Simulation summary

Within PBEsol + SOC, Bi₂Ca [Cmcm, #63] is found to have a critical temperature Tc (Coulomb pseudopotential μ* = 0.10) of 1.2 K and a critical temperature Tc (Coulomb pseudopotential μ* = 0.16) of 0.44 K.

Within DFT (r2SCAN), Mg₅Ga₂ (pentamagnesium digallide) [Ibam, #72] is found to have a critical temperature Tc (Coulomb pseudopotential μ* = 0.10) of 0.62 K and a critical temperature Tc (Coulomb pseudopotential μ* = 0.16) of 0.00 K.

AlCTi₂ [R3m, #160] was studied in DFT (r2SCAN), where its critical temperature Tc (Coulomb pseudopotential μ* = 0.10) equals 0.00 K and its critical temperature Tc (Coulomb pseudopotential μ* = 0.16) equals 0.00 K.

Within DFT (r2SCAN), Ga₅Lu₃Ni [P6̄2m, #189] is found to have a critical temperature Tc (Coulomb pseudopotential μ* = 0.10) of 0.00 K and a critical temperature Tc (Coulomb pseudopotential μ* = 0.16) of 0.00 K.

Within DFT (r2SCAN), InNi₂Sc₂ [P4/mbm, #127] is found to have a critical temperature Tc (Coulomb pseudopotential μ* = 0.10) of 0.00 K and a critical temperature Tc (Coulomb pseudopotential μ* = 0.16) of 0.00 K.

Within DFT (r2SCAN), YMgIn [P-62m] is found to have a critical temperature Tc (Coulomb pseudopotential μ* = 0.10) of 0.00 K and a critical temperature Tc (Coulomb pseudopotential μ* = 0.16) of 0.00 K.

Within DFT (r2SCAN), CaPt5 [P6/mmm] is found to have a critical temperature Tc (Coulomb pseudopotential μ* = 0.10) of 0.23 K and a critical temperature Tc (Coulomb pseudopotential μ* = 0.16) of 0.00 K.

As₂LaPt₂Sr [P3̄m1, #164] was studied in PBEsol + SOC, where its critical temperature Tc (Coulomb pseudopotential μ* = 0.10) equals 0.11 K and its critical temperature Tc (Coulomb pseudopotential μ* = 0.16) equals 0.00 K.

Within DFT (r2SCAN), BGe₃Nb₅ [P6₃/mcm, #193] is found to have a critical temperature Tc (Coulomb pseudopotential μ* = 0.10) of 3.8 K and a critical temperature Tc (Coulomb pseudopotential μ* = 0.16) of 1.4 K.

Within PBEsol + SOC, Hf₂PdSb₃ [P4̄m2, #115] is found to have a critical temperature Tc (Coulomb pseudopotential μ* = 0.10) of 1.8 K and a critical temperature Tc (Coulomb pseudopotential μ* = 0.16) of 0.61 K.

ZrMoSi [Pnma] was studied in DFT (r2SCAN), where its critical temperature Tc (Coulomb pseudopotential μ* = 0.10) equals 0.52 K and its critical temperature Tc (Coulomb pseudopotential μ* = 0.16) equals 0.00 K.

Within DFT (r2SCAN), Nb (niobium) [Cccm, #66] is found to have a critical temperature Tc (Coulomb pseudopotential μ* = 0.10) of 7.9 K and a critical temperature Tc (Coulomb pseudopotential μ* = 0.16) of 4.9 K.